DFT results

Compound; Symmetry; Functional; Heat of formation [eV atom⁻¹]
In4N2PSb; R3m; rev-vdW-DF2; 0.1
Y4Co3Pt; #123; PBEsol; -0.3